Calculated properties

When vanadium(V) oxide (P4/nmm) is calculated with r2SCAN, the formation energy is -2.44 eV per atom. In the lab, V2O5 (Pmmn) shows a formation enthalpy of -370.6 kcal/mol, or -2.296 eV/atom (298.15 K).
When HgAs2 (Pna2_1) is calculated with r2SCAN, the formation energy is 0.03 eV per atom.
When Ta2AcO6 (Pmma) is calculated with r2SCAN+rVV10, the formation energy is -3.29 eV per atom.
When ZnLa2BaS5 (I4/mcm) is calculated with r2SCAN, the formation energy is -2.19 eV per atom.
When IrLaBa3 (P4/mmm) is calculated with r2SCAN, the formation energy is -0.28 eV per atom.
We ran r2SCAN+rVV10 on CaCdSi2As4 (I-4) and found that its formation energy is -0.38 eV per atom.
When KCd2GaTe4 (I-42m) is calculated with HSE06+D3, the formation energy is -0.55 eV per atom.
We ran r2SCAN+rVV10 on Ir2Te5 (Pbcn) and found that its formation energy is -0.26 eV per atom.